Computed values

Task: estimate the PBEsol on HSE06 geometries result for C on N's site next to C on N's site in h-BN [P63/mmc] (at the measured lattice, charge -1, spin 1/2, about C2v symmetry, nucleus: B with 1 N at 1.47 Å and 2 C at 1.48 Å, 1.48 Å from the atom with the most spin).
Answer: isotropic ¹¹B hyperfine coupling constant -16.2 MHz, b(¹¹B) (A∥ = a + 2b) -1.87 MHz, ¹¹B nuclear quadrupole coupling eQV_zz/h 3.90 MHz and Voronoi atomic spin population ρ -0.010 electrons